Relaxed structures from a DFT study of WF6 adsorbed on AlN(10-10), with one OH on each top Al and one H on each top N

They can include metastable forms and reference structures, such as a clean host or a free molecule. Learned potentials proposed many of the starting structures, and made any amorphous part.

A slab (Al48F6H24N48O12W), relaxed in r2SCAN+rVV10 with the first 66 atoms held:
139
Lattice="10.556 0 0 -4.6852 8.7729 0 0 0 34" pbc="T T F"
H 3.759 1.331 5
H 6.495 2.793 5.001
H -1.322 4.256 5
H 1.415 5.717 5.001
H 4.154 7.18 5
H -3.665 8.642 5.001
O 1.744 0.235 5.521
O 4.482 1.697 5.521
O 7.219 3.159 5.521
O -0.599 4.622 5.521
O 2.139 6.083 5.521
O 4.877 7.546 5.521
H 8.129 1.276 6.295
H 0.311 2.738 6.295
H 3.049 4.2 6.295
H 5.787 5.662 6.295
H -2.032 7.125 6.295
H 0.706 8.587 6.295
Al 1.382 0.71 7.15
N 8.305 0.917 7.241
Al 4.12 2.172 7.15
N 0.487 2.38 7.241
Al 6.857 3.634 7.15
N 3.225 3.842 7.241
Al -0.961 5.096 7.15
N 5.963 5.304 7.241
Al 1.777 6.558 7.15
N -1.856 6.766 7.241
Al 4.515 8.021 7.15
N 0.882 8.228 7.241
Al 6.636 0.75 8.088
N 3.014 0.944 8.072
Al -1.182 2.212 8.088
N 5.751 2.406 8.072
Al 1.556 3.675 8.088
N 8.489 3.868 8.072
Al 4.293 5.137 8.088
N 0.671 5.33 8.072
Al -3.525 6.599 8.088
N 3.409 6.792 8.072
Al -0.787 8.061 8.088
N -4.409 8.254 8.072
N 6.924 0.212 9.869
Al 2.738 1.462 9.861
N -0.894 1.675 9.868
Al 5.475 2.924 9.861
N 1.844 3.137 9.868
Al -2.343 4.386 9.861
N 4.582 4.599 9.869
Al 0.395 5.848 9.861
N -3.237 6.061 9.869
Al 3.133 7.31 9.861
N -0.499 7.523 9.869
Al -4.685 8.772 9.861
Al 5.278 0.001 10.768
N 1.645 0.212 10.762
Al 8.015 1.463 10.768
N 4.383 1.675 10.762
Al 0.197 2.925 10.768
N 7.121 3.137 10.762
Al 2.935 4.387 10.768
N -0.697 4.599 10.762
Al 5.673 5.849 10.768
N 2.041 6.061 10.762
Al -2.145 7.311 10.768
N 4.778 7.523 10.762
Al 4.496 8.044 12.548
Al 1.372 0.729 12.551
N 8.284 0.945 12.559
Al 4.108 2.191 12.553
N 0.478 2.406 12.552
Al 6.843 3.659 12.553
N 3.214 3.867 12.554
Al -0.974 5.122 12.552
N 5.95 5.333 12.556
Al 1.763 6.582 12.551
N -1.862 6.796 12.563
N 0.867 8.252 12.562
Al -1.173 2.201 13.44
N 6.142 8.254 13.434
Al 6.637 0.727 13.47
N 3.021 0.936 13.455
N 5.754 2.406 13.454
Al 1.569 3.653 13.453
N -2.066 3.877 13.454
Al 4.303 5.121 13.453
N 0.676 5.329 13.453
Al -3.512 6.586 13.462
N 3.404 6.798 13.458
Al -0.768 8.034 13.479
Al 10.536 0.013 15.207
Al 2.727 1.478 15.23
N -0.894 1.674 15.214
Al 5.465 2.951 15.23
N 1.846 3.131 15.236
Al -2.35 4.441 15.234
N 4.579 4.6 15.23
Al 0.397 5.855 15.234
N -3.232 6.096 15.25
Al 3.111 7.339 15.239
N 6.895 0.22 15.272
N -0.474 7.51 15.284
N 1.627 0.199 16.052
Al 8.035 1.475 16.104
N 4.397 1.666 16.097
Al 0.212 2.887 16.147
N 7.139 3.135 16.072
N -0.667 4.561 16.069
N 2.061 6.03 16.093
N 4.787 7.503 16.071
Al 2.952 4.351 16.16
Al 5.678 5.827 16.164
Al -2.11 7.345 16.244
Al 0.559 8.767 16.265
H 1.431 0.544 17
H 4.145 2.046 17.019
H 6.943 3.462 17.025
H -0.818 4.828 17.046
H 4.635 7.833 17.028
H 1.908 6.297 17.068
F -2.258 6.232 17.653
O 8.273 0.937 17.758
O 0.297 2.302 17.775
O 3.106 3.758 17.779
O 5.682 5.198 17.781
O -1.11 8.289 17.773
O 1.452 8.509 17.865
H 7.057 0.195 18.02
H 9.011 1.289 18.275
H 3.817 4.16 18.293
H 0.944 2.675 18.382
H 6.21 5.589 18.481
H 0.974 8.413 18.725
F -3.347 8.033 18.834
F -0.312 6.093 19.099
W -1.578 7.483 19.321
F 0.076 8.237 19.991
F -2.505 6.076 20.141
F -2.054 8.529 20.77

A slab (Al48F6H24N48O12W), relaxed in r2SCAN+rVV10 with the first 66 atoms held:
139
Lattice="10.556 0 0 -4.6852 8.7729 0 0 0 34" pbc="T T F"
H 3.759 1.331 5
H 6.495 2.793 5.001
H -1.322 4.256 5
H 1.415 5.717 5.001
H 4.154 7.18 5
H -3.665 8.642 5.001
O 1.744 0.235 5.521
O 4.482 1.697 5.521
O 7.219 3.159 5.521
O -0.599 4.622 5.521
O 2.139 6.083 5.521
O 4.877 7.546 5.521
H 8.129 1.276 6.295
H 0.311 2.738 6.295
H 3.049 4.2 6.295
H 5.787 5.662 6.295
H -2.032 7.125 6.295
H 0.706 8.587 6.295
Al 1.382 0.71 7.15
N 8.305 0.917 7.241
Al 4.12 2.172 7.15
N 0.487 2.38 7.241
Al 6.857 3.634 7.15
N 3.225 3.842 7.241
Al -0.961 5.096 7.15
N 5.963 5.304 7.241
Al 1.777 6.558 7.15
N -1.856 6.766 7.241
Al 4.515 8.021 7.15
N 0.882 8.228 7.241
Al 6.636 0.75 8.088
N 3.014 0.944 8.072
Al -1.182 2.212 8.088
N 5.751 2.406 8.072
Al 1.556 3.675 8.088
N 8.489 3.868 8.072
Al 4.293 5.137 8.088
N 0.671 5.33 8.072
Al -3.525 6.599 8.088
N 3.409 6.792 8.072
Al -0.787 8.061 8.088
N -4.409 8.254 8.072
N 6.924 0.212 9.869
Al 2.738 1.462 9.861
N -0.894 1.675 9.868
Al 5.475 2.924 9.861
N 1.844 3.137 9.868
Al -2.343 4.386 9.861
N 4.582 4.599 9.869
Al 0.395 5.848 9.861
N -3.237 6.061 9.869
Al 3.133 7.31 9.861
N -0.499 7.523 9.869
Al -4.685 8.772 9.861
Al 5.278 0.001 10.768
N 1.645 0.212 10.762
Al 8.015 1.463 10.768
N 4.383 1.675 10.762
Al 0.197 2.925 10.768
N 7.121 3.137 10.762
Al 2.935 4.387 10.768
N -0.697 4.599 10.762
Al 5.673 5.849 10.768
N 2.041 6.061 10.762
Al -2.145 7.311 10.768
N 4.778 7.523 10.762
Al 4.107 2.198 12.549
Al 1.369 0.728 12.552
N 8.293 0.941 12.556
N 0.473 2.404 12.554
Al 6.844 3.657 12.554
N 3.212 3.871 12.553
Al -0.975 5.12 12.553
N 5.954 5.332 12.562
Al 1.762 6.581 12.553
N -1.873 6.79 12.562
Al 4.505 8.039 12.553
N 0.869 8.255 12.555
N 3.018 0.948 13.44
Al 1.563 3.661 13.449
Al 6.646 0.729 13.45
Al -1.171 2.192 13.451
N 5.754 2.404 13.456
N -2.065 3.867 13.454
Al 4.305 5.119 13.458
N 0.669 5.336 13.457
Al -3.509 6.57 13.486
N 3.408 6.794 13.455
Al -0.781 8.043 13.454
N 6.151 8.246 13.456
Al 0.002 0.009 15.234
N 6.923 0.207 15.247
Al 2.731 1.496 15.212
N 9.659 1.661 15.236
Al 5.462 2.961 15.234
N 1.835 3.139 15.224
Al -2.348 4.406 15.236
N 4.572 4.605 15.234
Al 0.369 5.878 15.239
Al 3.134 7.321 15.236
N -0.51 7.538 15.238
N -3.23 6.051 15.29
N 1.674 0.227 16.06
Al 8.03 1.454 16.13
N 4.398 1.653 16.084
N 7.139 3.11 16.077
N -0.675 4.564 16.074
N 2.047 6.044 16.088
N 4.798 7.493 16.094
Al 0.588 8.766 16.122
Al 0.211 2.89 16.154
Al 2.936 4.354 16.155
Al 5.678 5.808 16.242
Al -2.178 7.31 16.267
H 1.438 0.576 16.998
H 4.171 2.022 17.017
H 6.94 3.445 17.028
H 4.631 7.836 17.045
H -0.864 4.811 17.051
H 1.898 6.31 17.064
O -1.08 7.09 17.728
O 8.11 0.862 17.787
O 0.301 2.282 17.77
O 3.022 3.731 17.768
O 5.536 4.989 17.775
F -3.393 7.078 17.778
O 1.186 8.529 17.847
H 6.775 0.2 18.07
H 3.778 4.092 18.254
H 8.752 1.247 18.396
H 0.971 2.637 18.364
H 5.981 5.346 18.549
F -2.117 5.066 18.632
H 0.633 8.312 18.636
W -1.911 6.848 19.332
F -2.588 8.559 19.587
F -0.33 7.846 19.886
F 7.001 6.401 20.132
F -1.178 5.864 20.71

A slab (Al48F6H24N48O12W), relaxed in r2SCAN+rVV10 with the first 66 atoms held:
139
Lattice="10.556 0 0 -4.6852 8.7729 0 0 0 34" pbc="T T F"
H 3.759 1.331 5
H 6.495 2.793 5.001
H -1.322 4.256 5
H 1.415 5.717 5.001
H 4.154 7.18 5
H -3.665 8.642 5.001
O 1.744 0.235 5.521
O 4.482 1.697 5.521
O 7.219 3.159 5.521
O -0.599 4.622 5.521
O 2.139 6.083 5.521
O 4.877 7.546 5.521
H 8.129 1.276 6.295
H 0.311 2.738 6.295
H 3.049 4.2 6.295
H 5.787 5.662 6.295
H -2.032 7.125 6.295
H 0.706 8.587 6.295
Al 1.382 0.71 7.15
N 8.305 0.917 7.241
Al 4.12 2.172 7.15
N 0.487 2.38 7.241
Al 6.857 3.634 7.15
N 3.225 3.842 7.241
Al -0.961 5.096 7.15
N 5.963 5.304 7.241
Al 1.777 6.558 7.15
N -1.856 6.766 7.241
Al 4.515 8.021 7.15
N 0.882 8.228 7.241
Al 6.636 0.75 8.088
N 3.014 0.944 8.072
Al -1.182 2.212 8.088
N 5.751 2.406 8.072
Al 1.556 3.675 8.088
N 8.489 3.868 8.072
Al 4.293 5.137 8.088
N 0.671 5.33 8.072
Al -3.525 6.599 8.088
N 3.409 6.792 8.072
Al -0.787 8.061 8.088
N -4.409 8.254 8.072
N 6.924 0.212 9.869
Al 2.738 1.462 9.861
N -0.894 1.675 9.868
Al 5.475 2.924 9.861
N 1.844 3.137 9.868
Al -2.343 4.386 9.861
N 4.582 4.599 9.869
Al 0.395 5.848 9.861
N -3.237 6.061 9.869
Al 3.133 7.31 9.861
N -0.499 7.523 9.869
Al -4.685 8.772 9.861
Al 5.278 0.001 10.768
N 1.645 0.212 10.762
Al 8.015 1.463 10.768
N 4.383 1.675 10.762
Al 0.197 2.925 10.768
N 7.121 3.137 10.762
Al 2.935 4.387 10.768
N -0.697 4.599 10.762
Al 5.673 5.849 10.768
N 2.041 6.061 10.762
Al -2.145 7.311 10.768
N 4.778 7.523 10.762
Al 4.101 2.195 12.548
Al 1.368 0.732 12.55
N 8.296 0.946 12.562
N 0.473 2.403 12.56
Al 6.846 3.651 12.551
N 3.204 3.868 12.559
Al -0.971 5.116 12.552
N 5.95 5.328 12.554
Al 1.763 6.584 12.553
N -1.866 6.792 12.555
Al 4.5 8.045 12.551
N 0.873 8.259 12.559
N 5.745 2.402 13.436
N -2.059 3.86 13.449
Al 4.299 5.124 13.446
N -4.405 8.251 13.447
Al 6.652 0.736 13.472
N 3.009 0.949 13.456
Al -1.165 2.185 13.472
Al 1.558 3.652 13.467
N 0.674 5.33 13.452
Al -3.512 6.576 13.451
N 3.408 6.801 13.455
Al -0.775 8.047 13.455
Al 0.001 0.003 15.226
Al 2.716 1.487 15.236
Al 5.449 2.936 15.207
Al 8.201 4.404 15.222
N 4.569 4.594 15.225
Al 0.389 5.879 15.228
N 7.32 6.054 15.235
Al 3.126 7.359 15.237
N -0.493 7.529 15.233
N 6.941 0.247 15.269
N -0.87 1.657 15.27
N 1.813 3.141 15.268
N 7.097 3.125 16.033
N 1.667 0.173 16.077
N 4.389 1.651 16.075
Al 2.943 4.389 16.123
N -0.68 4.595 16.083
N 2.061 6.055 16.078
N 4.811 7.48 16.065
Al 8.059 1.507 16.244
Al 0.158 2.918 16.231
Al 5.687 5.805 16.151
Al -2.124 7.272 16.154
Al 0.605 8.754 16.174
H 4.238 1.984 17.032
H 6.909 3.463 16.985
H -0.931 4.951 17.015
H 1.852 6.392 17.026
H 4.647 7.756 17.035
H 1.52 0.44 17.052
F 9.024 2.54 17.632
F 8.071 0.47 17.699
O 0.984 2.559 17.844
O 3.111 3.816 17.779
O 5.758 5.226 17.778
O -1.977 6.698 17.777
O 0.662 8.12 17.784
H 1.88 3.02 18.067
H 3.826 4.166 18.327
H -1.261 7.071 18.304
H 6.44 5.539 18.38
H 1.211 8.479 18.486
H 0.523 2.109 18.592
F 6.75 2.267 18.794
O -0.548 1.058 19.427
W 8.401 1.653 19.584
F -1.795 3.462 19.864
F 7.449 0.083 19.977
F 8.281 1.752 21.419

A slab (Al48H24N48O12), relaxed in r2SCAN+rVV10 with the first 66 atoms held:
132
Lattice="10.556 0 0 -4.6852 8.7729 0 0 0 30" pbc="T T F"
H 3.759 1.331 5
H 6.495 2.793 5.001
H -1.322 4.256 5
H 1.415 5.717 5.001
H 4.154 7.18 5
H -3.665 8.642 5.001
O 1.744 0.235 5.521
O 4.482 1.697 5.521
O 7.219 3.159 5.521
O -0.599 4.622 5.521
O 2.139 6.083 5.521
O 4.877 7.546 5.521
H 8.129 1.276 6.295
H 0.311 2.738 6.295
H 3.049 4.2 6.295
H 5.787 5.662 6.295
H -2.032 7.125 6.295
H 0.706 8.587 6.295
Al 1.382 0.71 7.15
N 8.305 0.917 7.241
Al 4.12 2.172 7.15
N 0.487 2.38 7.241
Al 6.857 3.634 7.15
N 3.225 3.842 7.241
Al -0.961 5.096 7.15
N 5.963 5.304 7.241
Al 1.777 6.558 7.15
N -1.856 6.766 7.241
Al 4.515 8.021 7.15
N 0.882 8.228 7.241
Al 6.636 0.75 8.088
N 3.014 0.944 8.072
Al -1.182 2.212 8.088
N 5.751 2.406 8.072
Al 1.556 3.675 8.088
N 8.489 3.868 8.072
Al 4.293 5.137 8.088
N 0.671 5.33 8.072
Al -3.525 6.599 8.088
N 3.409 6.792 8.072
Al -0.787 8.061 8.088
N -4.409 8.254 8.072
N 6.924 0.212 9.869
Al 2.738 1.462 9.861
N -0.894 1.675 9.868
Al 5.475 2.924 9.861
N 1.844 3.137 9.868
Al -2.343 4.386 9.861
N 4.582 4.599 9.869
Al 0.395 5.848 9.861
N -3.237 6.061 9.869
Al 3.133 7.31 9.861
N -0.499 7.523 9.869
Al -4.685 8.772 9.861
Al 5.278 0.001 10.768
N 1.645 0.212 10.762
Al 8.015 1.463 10.768
N 4.383 1.675 10.762
Al 0.197 2.925 10.768
N 7.121 3.137 10.762
Al 2.935 4.387 10.768
N -0.697 4.599 10.762
Al 5.673 5.849 10.768
N 2.041 6.061 10.762
Al -2.145 7.311 10.768
N 4.778 7.523 10.762
Al 1.36 0.728 12.548
Al 4.114 2.2 12.548
Al -0.974 5.12 12.549
Al 1.767 6.578 12.548
N -1.876 6.787 12.541
N 0.891 8.257 12.527
N 8.278 0.942 12.574
N 0.465 2.398 12.557
Al 6.842 3.652 12.565
N 3.224 3.872 12.559
N 5.96 5.337 12.581
Al 4.495 8.04 12.559
N 3.011 0.955 13.425
Al 1.573 3.642 13.443
N 0.686 5.303 13.424
Al -0.765 8.06 13.379
Al 6.625 0.708 13.509
Al 9.373 2.196 13.456
N 5.75 2.399 13.472
N -2.069 3.882 13.474
Al 4.31 5.119 13.474
Al -3.491 6.585 13.496
N 3.403 6.793 13.474
N 6.146 8.246 13.459
N -0.453 7.505 15.064
Al 10.533 0.019 15.227
Al 2.734 1.476 15.208
N 9.645 1.676 15.246
N 1.846 3.131 15.239
Al 0.387 5.874 15.179
N 6.859 0.202 15.323
Al 5.457 2.903 15.26
Al -2.346 4.426 15.258
N 4.598 4.589 15.267
N -3.185 6.104 15.345
Al 3.087 7.352 15.25
N 1.638 0.205 16.047
Al 7.998 1.444 16.135
N 4.373 1.627 16.128
N 7.133 3.127 16.098
N -0.664 4.584 16.084
N 2.041 6.026 16.083
N 4.779 7.5 16.09
Al 0.209 2.895 16.15
Al 2.944 4.358 16.155
Al 5.689 5.837 16.183
Al -1.974 7.407 16.169
Al 0.364 8.61 16.404
H 1.519 0.549 17.004
H 4.097 2.015 17.038
H -0.768 4.905 17.049
H 4.602 7.845 17.038
H 6.941 3.446 17.052
H 1.866 6.288 17.055
O -0.904 7.759 17.504
O 8.276 0.98 17.819
O 0.34 2.36 17.805
O 3.092 3.825 17.807
O 5.795 5.266 17.833
O 1.424 8.553 17.986
H 6.974 0.271 18.202
H 9.034 1.383 18.266
H 1.068 2.73 18.317
H 3.835 4.205 18.289
H 6.224 5.763 18.53
H 0.823 8.357 18.717
